Calculated properties

Formula, Space group, Case, Functional, Result
corundum (Al2O3), -, "pair made of C replacing Al and a vacant Al site, charge state -3, C3 symmetry", HSE06 at r2SCAN's lattice, average C–O bond length over 3 bonds to the defect C 1.378 Å
α-quartz SiO2, P3221, "C on Si's site next to F on O's site, charge 0, C1 symmetry", RPBE at r2SCAN's lattice, average C–O bond length over 3 bonds to the defect C 1.377 Å; F–Si bond length at the defect 1.593 Å